Computed values

According to r2SCAN ΔSCF, a Ga atom (neighbours O at 1.81, 1.87 and 1.87 Å; H at 1.61 Å; nearest metal Zn at 3.03 Å; 1.61 Å from the defect) at an O vacancy holding one H (charge -1; as H on metal; the missing O was bonded to 2 Ga and 1 Zn; nearest metals Zn at 1.7 Å, Ga at 1.7 Å, Ga at 2.9 Å, Ga at 3.5 Å and In at 3.8 Å) in amorphous InGaZnO4 with a low mass density of 4.75 g cm⁻³ (remark: not checked against measurements; a learned potential made the glass; metals trap two of the electrons, and in HSE06 such forms are almost never as stable as charge +1; without the cell's charged background, about 0.2 eV higher per unit of positive charge) has a Ga 2p BE shift vs. mean Ga BE of the defect-free film of -0.23 eV. According to LAK ΔSCF on r2SCAN geometries, a Ga atom (neighbours O at 1.83, 1.86, 1.87 and 1.90 Å; nearest metal In at 3.08 Å; 2.41 Å from the defect) at interstitial H (charge +1; as a hydroxyl; nearest metals Ga at 2.4 Å, Zn at 2.6 Å, In at 2.6 Å, Ga at 3.1 Å and Ga at 3.5 Å) in In-Ga-Zn oxide (amorphous, 1:1:4 metal atomic ratio) (remark: not checked against measurements; a learned potential made the glass; without the cell's charged background, about 0.2 eV higher per unit of positive charge) has a Ga 2p BE shift vs. mean Ga BE of the defect-free film of 0.61 eV. At the HSE06 ΔSCF on r2SCAN geometries level, a Ga atom (neighbours O at 1.86, 1.89, 1.93, 1.96 and 2.00 Å; nearest metal Ga at 2.86 Å; 3.91 Å from the defect) at interstitial H (charge +1; as a hydroxyl; nearest metals Ga at 2.2 Å, Ga at 2.3 Å, Ga at 2.6 Å, Ga at 2.9 Å and Ga at 2.9 Å) in non-crystalline Ga2O3 (remark: not checked against measurements; a learned potential made the glass; includes a lasting rearrangement of the glass; without the cell's charged background, about 0.2 eV higher per unit of positive charge) shows a Ga 2p BE shift vs. mean Ga BE of the defect-free film of -0.17 eV. At the HSE06 ΔSCF on r2SCAN geometries level, a Cl_N center in hexagonal GaN (charge +2, atom: Ga with 3 N at 1.88 to 1.89 Å and 1 Cl at 2.37 Å, 2.4 Å from the defect) (remark: such values missed their lab check, which had only other elements) shows a binding-energy shift of the Ga 2p photoemission peak from its position in the defect-free material of 1.52 eV. According to LAK ΔSCF on r2SCAN geometries, a Ga atom (with a share of the trapped electrons; neighbours O at 1.90, 1.95 and 1.95 Å; nearest metal Ga at 2.50 Å; 1.09 Å from the defect) at an O vacancy holding one H (charge -1; as H on metal; the missing O was bonded to 2 Ga and 2 Zn; nearest metals Ga at 1.1 Å, Ga at 1.7 Å, Zn at 2.5 Å, Ga at 3.2 Å and Zn at 3.4 Å) in amorphous ternary oxide containing gallium and zinc in a mole ratio of 2 to 1 (remark: not checked against measurements; a learned potential made the glass; metals trap two of the electrons, and in HSE06 such forms are almost never as stable as charge +1; includes a lasting rearrangement of the glass; without the cell's charged background, about 0.2 eV higher per unit of positive charge) has a Ga 2p BE shift vs. mean Ga BE of the defect-free film of -0.36 eV. At the LAK ΔSCF on r2SCAN geometries level, a Ga atom (with a share of the trapped electrons; neighbours O at 1.85, 1.90 and 1.95 Å; nearest metal In at 2.61 Å; 2.29 Å from the defect) at interstitial H (charge -1; as a hydroxyl; nearest metals Zn at 2.3 Å, Ga at 2.3 Å, Zn at 2.6 Å, Zn at 2.7 Å and In at 2.7 Å) in In-Ga-Zn oxide (amorphous, 4:2:3 metal atomic ratio) (remark: not checked against measurements; a learned potential made the glass; metals trap two of the electrons, and in HSE06 such forms are almost never as stable as charge +1; without the cell's charged background, about 0.2 eV higher per unit of positive charge) shows a Ga 2p BE shift vs. mean Ga BE of the defect-free film of -0.16 eV. According to r2SCAN ΔSCF, a Ga atom (neighbours O at 1.79, 1.83, 1.92 and 1.93 Å; nearest metal Zn at 2.93 Å; 2.41 Å from the defect) at interstitial H (charge +1; as a hydroxyl; nearest metals Ga at 2.4 Å, Zn at 2.5 Å, Zn at 2.6 Å, Ga at 2.8 Å and Zn at 3.1 Å) in amorphous ternary oxide containing gallium and zinc in a mole ratio of 1 to 2 (remark: not checked against measurements; a learned potential made the glass; without the cell's charged background, about 0.2 eV higher per unit of positive charge) has a Ga 2p BE shift vs. mean Ga BE of the defect-free film of 0.42 eV. According to LAK ΔSCF on r2SCAN geometries, a random atom in In-Ga-Zn oxide (amorphous, 3:2:1 metal atomic ratio) (defect-free) (remark: not checked against measurements; a learned potential made the glass) has a Ga 2p core-level shift (CLS) averaged over 4 sites and referenced to the mean Ga binding energy in the defect-free film of 0.19 eV, a XPS binding-energy shift of Ga 2p from the gallium average in the defect-free film (lowest value among 4 sites) of -0.05 eV, a XPS binding-energy shift of Ga 2p from the gallium average in the defect-free film (highest value among 4 sites) of 0.79 eV, a 1σ of the Ga 2p CLS (N = 4 sites) of 0.40 eV, an In 3d core-level shift (CLS) averaged over 4 sites and referenced to the mean In binding energy in the defect-free film of 0.13 eV and a XPS binding-energy shift of In 3d from the indium average in the defect-free film (lowest value among 4 sites) of -0.11 eV. At the LAK ΔSCF on r2SCAN geometries level, a Ga atom (neighbours O at 1.83, 1.83, 1.85 and 1.89 Å; nearest metal Ga at 3.06 Å; 2.13 Å from the defect) at an O vacancy (charge +2; the missing O was bonded to 3 In and 1 Ga; nearest metals In at 2.1 Å, Ga at 2.1 Å, In at 2.4 Å, In at 2.7 Å and Ga at 3.1 Å) in amorphous ternary oxide containing indium and gallium in a mole ratio of 2 to 1 (remark: not checked against measurements; a learned potential made the glass; without the cell's charged background, about 0.2 eV higher per unit of positive charge) shows a Ga 2p BE shift vs. mean Ga BE of the defect-free film of 0.52 eV. According to HSE06 ΔSCF on r2SCAN geometries, a Ga atom (neighbours O at 1.81, 1.84, 1.86 and 1.87 Å; nearest metal Zn at 3.00 Å; 3.27 Å from the defect) at interstitial H (charge +1; as a hydroxyl; nearest metals In at 2.5 Å, Zn at 2.5 Å, Zn at 2.5 Å, Ga at 2.7 Å and Ga at 3.0 Å) in In-Ga-Zn oxide (amorphous, 3:1:2 metal atomic ratio) (remark: not checked against measurements; a learned potential made the glass; without the cell's charged background, about 0.2 eV higher per unit of positive charge) has a Ga 2p BE shift vs. mean Ga BE of the defect-free film of -0.30 eV. According to r2SCAN ΔSCF, a Ga atom (neighbours O at 1.82, 1.83, 1.85 and 1.92 Å; nearest metal Ga at 2.80 Å; 2.62 Å from the defect) at interstitial H (charge +1; as a hydroxyl; nearest metals Ga at 2.4 Å, Ga at 2.6 Å, In at 2.7 Å, Ga at 2.9 Å and Ga at 3.6 Å) in amorphous In-Ga oxide (In:Ga = 1:5) (remark: not checked against measurements; a learned potential made the glass; without the cell's charged background, about 0.2 eV higher per unit of positive charge) has a Ga 2p BE shift vs. mean Ga BE of the defect-free film of 0.19 eV. According to r2SCAN ΔSCF, a Ga atom (neighbours O at 1.80, 1.83 and 1.86 Å; H at 1.65 Å; nearest metal Ga at 2.89 Å; 1.61 Å from the defect) at an O vacancy holding one H (charge -1; as H on metal; the missing O was bonded to 1 In and 2 Ga; nearest metals Ga at 1.6 Å, Ga at 2.2 Å, In at 2.5 Å, Ga at 2.7 Å and Ga at 3.5 Å) in In-Ga-Zn oxide (amorphous, 2:3:1 metal atomic ratio) (remark: not checked against measurements; a learned potential made the glass; it may ionize in a larger cell; metals trap two of the electrons, and in HSE06 such forms are almost never as stable as charge +1; without the cell's charged background, about 0.2 eV higher per unit of positive charge) has a Ga 2p BE shift vs. mean Ga BE of the defect-free film of -0.04 eV. According to PBEsol ΔSCF on r2SCAN geometries, interstitial As in zinc-blende GaAs (space group F-43m) (charge -1, atom: Ga with 4 As at 2.34 to 2.49 Å, 2.3 Å from the defect) (remark: such values missed their lab check, which had only other elements; one k-point can split like atoms by about 0.3 eV) has a binding-energy shift of the Ga 2p photoemission peak from its position in the defect-free material of -0.53 eV. According to r2SCAN ΔSCF, a Ga atom (with a share of the trapped electrons; neighbours O at 1.88, 1.88 and 1.94 Å; nearest metal Ga at 2.58 Å; 1.59 Å from the defect) at an O vacancy (charge 0; the missing O was bonded to 1 In and 2 Ga; nearest metals Ga at 1.5 Å, Ga at 1.6 Å, In at 2.3 Å, In at 3.5 Å and Ga at 3.6 Å) in amorphous ternary oxide containing indium and gallium in a mole ratio of 1 to 1 (remark: not checked against measurements; a learned potential made the glass; includes a lasting rearrangement of the glass) has a Ga 2p BE shift vs. mean Ga BE of the defect-free film of -0.22 eV. At the r2SCAN ΔSCF level, a Ga atom (with a share of the trapped electrons; neighbours O at 1.86, 1.90 and 1.93 Å; nearest metal Ga at 2.80 Å; 1.54 Å from the defect) at an O vacancy (charge 0; the missing O was bonded to 2 Ga and 2 Zn; nearest metals Ga at 1.5 Å, Ga at 1.7 Å, Zn at 2.5 Å, Zn at 2.6 Å and Ga at 3.3 Å) in amorphous Ga-Zn oxide (Ga:Zn = 5:1) (remark: not checked against measurements; a learned potential made the glass) shows a Ga 2p BE shift vs. mean Ga BE of the defect-free film of 0.00 eV. At the HSE06 ΔSCF on r2SCAN geometries level, a Ga atom (neighbours O at 1.80, 1.80, 1.85 and 1.91 Å; nearest metal Zn at 2.98 Å; 2.42 Å from the defect) at interstitial H (charge +1; as a hydroxyl; nearest metals Ga at 2.4 Å, Zn at 2.5 Å, Ga at 3.2 Å, In at 3.3 Å and In at 3.6 Å) in amorphous In-Ga-Zn oxide (In:Ga:Zn = 1:1:2) (remark: not checked against measurements; a learned potential made the glass; without the cell's charged background, about 0.2 eV higher per unit of positive charge) shows a Ga 2p BE shift vs. mean Ga BE of the defect-free film of 0.19 eV.